Computed values

optB88-vdW gives monoclinic AgIn (No. 12) an electronic DOS in a window of about ±0.4 eV centered on the Fermi energy of 0.335 states/eV per atom.

PBEsol predicts that orthorhombic VTa2NbO8 (No. 65) (-3% biaxial strain in the (010) plane, other dimensions held) has an electronic DOS in a window of about ±0.4 eV centered on the Fermi energy of 0.449 states/eV per atom, a spin polarisation near the Fermi level of 22.96 %, a maximum local spin moment of 1.807 μB and an average in-plane stress (σxx + σyy)/2 (tensile > 0) of -20.71 GPa.

PBEsol predicts that trigonal Au4Ag5In3 (No. 156) (remark: doubtful) has an electronic DOS in a window of about ±0.4 eV centered on the Fermi energy of 0.255 states/eV per atom.

PBE+D3(BJ) gives orthorhombic Ca2In (No. 62) (-2% biaxial strain in the (001) plane) an electronic DOS in a window of about ±0.4 eV centered on the Fermi energy of 0.774 states/eV per atom.

SCAN predicts that trigonal Si6C5Ge (No. 156) has an electronic DOS in a window of about ±0.4 eV centered on the Fermi energy of 0.132 states/eV per atom.

PBE gives MnAl4 (Im-3m) (remark: doubtful) an electronic DOS in a window of about ±0.4 eV centered on the Fermi energy of 0.443 states/eV per atom.

revPBE predicts that orthorhombic YBa2Cu3O7 (No. 47) (+1% biaxial strain in the (001) plane) has an electronic DOS in a window of about ±0.4 eV centered on the Fermi energy of 0.341 states/eV per atom.

PBE predicts that orthorhombic MnFePtNi5 (No. 38) has an electronic DOS in a window of about ±0.4 eV centered on the Fermi energy of 0.722 states/eV per atom, a spin polarisation near the Fermi level of -24.99 % and a maximum local spin moment of 3.630 μB.

LDA predicts that tetragonal Ru4Pt2NiAl7 (No. 99) (-1.2% uniaxial strain along [110]) has an electronic DOS in a window of about ±0.4 eV centered on the Fermi energy of 0.448 states/eV per atom.

PW91 gives orthorhombic MnCoNi2 (No. 47) (+1% uniaxial strain along [001], other dimensions held) an electronic DOS in a window of about ±0.4 eV centered on the Fermi energy of 1.190 states/eV per atom and a maximum local spin moment of 2.914 μB.

PBE+D3(BJ) gives TaPI (P-6m2) (+1.5% shear strain between [11-20] and [1-100]) an electronic DOS in a window of about ±0.4 eV centered on the Fermi energy of 0.582 states/eV per atom, a strain-induced change in total energy of 0.770 meV/atom and a shearing stress of 0.747 GPa.

RPBE+D3 predicts that BeAu4Se6 (R-3m) has an electronic DOS in a window of about ±0.4 eV centered on the Fermi energy of 0.342 states/eV per atom.

PBE gives cubic MnGa4 (No. 229) (-1.5% uniaxial strain along [111]) (remark: doubtful) an electronic DOS in a window of about ±0.4 eV centered on the Fermi energy of 0.351 states/eV per atom.

LDA predicts that orthorhombic ordered W0.375Mo0.625N (No. 25) (Pmm2 order with 44% unlike pairs) has an electronic DOS in a window of about ±0.4 eV centered on the Fermi energy of 0.367 states/eV per atom and a total energy with respect to the Pm-ordered phase of 0.134 meV/atom.

r2SCAN+D3(BJ) predicts that monoclinic Zr3TaS8 (No. 10) (remark: doubtful: the average over energy may be far from the value at the Fermi level itself, and can even change the other way) has an electronic DOS in a window of about ±0.4 eV centered on the Fermi energy of 0.267 states/eV per atom.

MS2 gives HfNbTi2O8 (Cmm2) (remark: doubtful) an electronic DOS in a window of about ±0.4 eV centered on the Fermi energy of 0.287 states/eV per atom and a spin polarisation near the Fermi level of 68.15 %.

TPSS gives Ruddlesden–Popper bilayer strontium ruthenate (No. 139) an electronic DOS in a window of about ±0.4 eV centered on the Fermi energy of 0.325 states/eV per atom, a spin polarisation near the Fermi level of -43.98 % and a maximum local spin moment of 1.385 μB.

SCAN gives rhombohedral Co3NiSi8 (No. 166) an electronic DOS in a window of about ±0.4 eV centered on the Fermi energy of 0.258 states/eV per atom.

MS2 predicts that orthorhombic Ta3CN2 (No. 46) has an electronic DOS in a window of about ±0.4 eV centered on the Fermi energy of 0.210 states/eV per atom.

PBEsol predicts that monoclinic AlBAs2 (No. 8) (+1% biaxial strain in the (001) plane) has an electronic DOS in a window of about ±0.4 eV centered on the Fermi energy of 0.161 states/eV per atom, a strain-induced change in total energy of 1.385 meV/atom and an average in-plane stress (σxx + σyy)/2 (tensile > 0) of 1.120 GPa.

r2SCAN+rVV10 predicts that orthorhombic Hf3CN2 (No. 65) has an electronic DOS in a window of about ±0.4 eV centered on the Fermi energy of 0.229 states/eV per atom.

PBE gives monoclinic Hf2TiVO8 (No. 12) (-0.8% biaxial strain in the (001) plane) (remark: doubtful) an electronic DOS in a window of about ±0.4 eV centered on the Fermi energy of 0.247 states/eV per atom and a spin polarisation near the Fermi level of 98.50 %.

r2SCAN predicts that TiNb2Mo3N6 (P3m1) (+4.5% shear strain between [11-20] and [1-100]) has an electronic DOS in a window of about ±0.4 eV centered on the Fermi energy of 0.419 states/eV per atom, a strain-induced change in total energy of 9.470 meV/atom and a shearing stress of 7.059 GPa.

PBE predicts that Cu4InAu3Sn4 (P4mm) (-0.8% biaxial strain in the (001) plane) has an electronic DOS in a window of about ±0.4 eV centered on the Fermi energy of 0.331 states/eV per atom and an average in-plane stress (σxx + σyy)/2 (tensile > 0) of -0.950 GPa.

r2SCAN+rVV10 gives trigonal Mo3ReS4Se4 (No. 156) (-2.25% biaxial strain in the (0001) plane) an electronic DOS in a window of about ±0.4 eV centered on the Fermi energy of 0.199 states/eV per atom, a spin polarisation near the Fermi level of 42.78 % and a maximum local spin moment of 0.684 μB.

LDA gives trigonal ordered Mo0.375W0.625N (No. 164) (remark: doubtful: the cells may differ in a second way, such as a distortion that only some of them made, so their differences needn't come from the stated change) an electronic DOS in a window of about ±0.4 eV centered on the Fermi energy of 0.430 states/eV per atom.

PBEsol predicts that trigonal ZrMoN2 (No. 156) has an electronic DOS in a window of about ±0.4 eV centered on the Fermi energy of 0.397 states/eV per atom.

PBE gives Ge3Si5C5Sn3 (R3m) (+3% biaxial strain in the (0001) plane) an electronic DOS in a window of about ±0.4 eV centered on the Fermi energy of 0.097 states/eV per atom, a strain-induced change in total energy of 18.70 meV/atom and an average in-plane stress (σxx + σyy)/2 (tensile > 0) of 5.902 GPa.

rev-vdW-DF2 predicts that trigonal Ge2InSbTe5 (No. 164) (+2.4% biaxial strain in the (0001) plane, other dimensions held) has an electronic DOS in a window of about ±0.4 eV centered on the Fermi energy of 0.247 states/eV per atom, a strain-induced change in total energy of 9.688 meV/atom and an average in-plane stress (σxx + σyy)/2 (tensile > 0) of 2.115 GPa.

r2SCAN+D3(BJ) predicts that orthorhombic Ta2TiMoS8 (No. 25) (+1% biaxial strain in the (010) plane, other dimensions held) has an electronic DOS in a window of about ±0.4 eV centered on the Fermi energy of 0.570 states/eV per atom, a strain-induced change in total energy of 2.766 meV/atom and an average in-plane stress (σxx + σyy)/2 (tensile > 0) of 2.494 GPa.

PBE gives Pt3Cu4Al5 (Cmm2) (on the lattice of Co3Cu4Al5) an electronic DOS in a window of about ±0.4 eV centered on the Fermi energy of 0.330 states/eV per atom.

PBE predicts that trigonal HfTi2TaN4 (No. 156) (+3.6% shear strain between [0001] and [1-100]) has an electronic DOS in a window of about ±0.4 eV centered on the Fermi energy of 0.378 states/eV per atom, a strain-induced change in total energy of 4.317 meV/atom and a shearing stress of 3.656 GPa.